Computed values

- orthorhombic Ti6SiC4 in Cmcm: r2SCAN unscreened free-carrier plasma energy ħω_p 2.98 eV, smallest principal Drude plasma energy ħω_p 2.18 eV, lowest plasmon excitation energy 21.54 eV, solar absorptivity of the opaque material 49 %, T_lum (film thickness 10 nm) 22 %, bandwidth of hyperbolic dispersion 0.00 eV
- tetragonal Y4MgAl3 in P4/mmm: r2SCAN unscreened free-carrier plasma energy ħω_p 3.30 eV, lowest plasmon excitation energy 13.14 eV, −ε_1/ε_2 at 633 nm 0.06, solar absorptivity of the opaque material 44 %, T_lum (film thickness 10 nm) 19 %, bandwidth of hyperbolic dispersion 0.00 eV